With HSE, we obtain for the (Li_Mg–N_O) defect complex in MgO (charge 0, spin 1, approx. C2v) a total spin population on the Li atoms of 0.02 electrons, a total spin population on the Mg atoms of 0.05 electrons, a total spin population on the N atoms of 1.58 electrons and a total spin population on the O atoms of 0.35 electrons.